Simulation summary

According to PET-OMat-S (machine-learned potential), VRh₂Ga (space group P4/mmm) has a formation energy of -0.5 eV/atom.
At the BEEF-vdW level, Pb on the Ga site (Pb_Ga) in ordered Mg₇In₀.₅Ga₀.₅ (space group P4/mmm) (1 in 4) (remark: doubtful) shows a near-Fermi-level density of states (DOS, window half-width ≈ 0.4 eV) of 0.389 states/eV per atom.
According to DFT-PBEsol, CaYAu₂Ga₄ (space group Amm2) has a near-Fermi-level density of states (DOS, window half-width ≈ 0.4 eV) of 0.278 states/eV per atom.
According to r2SCAN+SOC, W on the Zr site (W_Zr) in ZrNi₄P₂ (space group P4₂/mnm) (1 in 4) has a near-Fermi-level density of states (DOS, window half-width ≈ 0.4 eV) of 0.665 states/eV per atom.
According to WC, LaYMn₂Al₆ (space group Fm3̄m) has a cell volume per atom of 19 Å^3/atom.
At the vdW-DF2 level, a neutral vacant Mg site (Vac_Mg) (next to 12 Mg) in Mg₁₄NbBi (space group P6̄m2) (48-atom cell) shows a near-Fermi-level density of states (DOS, window half-width ≈ 0.4 eV) of 0.488 states/eV per atom.
At the mBEEF level, the (010) surface of Ga2AlNAs2 (space group Cm) (7.5 Å film) shows an ionisation energy of 5.6 eV.
According to MS-PBEl, the (110) ordered W₀.₅Mo₀.₅Si surface (space group P4mm) (11.2 Å film) (remark: doubtful: it includes the strain energy of another functional's geometry) has a surface formation energy of 2.4 J/m2.
According to DFT-PBEsol, the (10-10) surface of Sr2Pt3Zn6 (space group P-62m) (20.0 Å film) has a surface formation energy of 1.0 J/m2.
At the DFT (LDA) level, an ultrathin sheet of ordered ReSe₀.₅Te₁.₅ (space group P1̄) (2 layers) shows an electron affinity (EA) of 4.2 eV.
According to r2SCAN+rVV10, Mg on the Hf site (Mg_Hf) (15-fold site) in Hf₅Si₃ (space group P6₃/mcm) (1 in 20) has a near-Fermi-level density of states (DOS, window half-width ≈ 0.4 eV) of 0.444 states/eV per atom.
According to DFT (r2SCAN), a film with its surfaces parallel to the (101̄0) planes of Ta₂Co₃Sn (about 13 Å thick (on the ordered crystal's own axes)) has a near-Fermi-level density of states (DOS, window half-width ≈ 0.2 eV) of 1.159 states/eV per atom.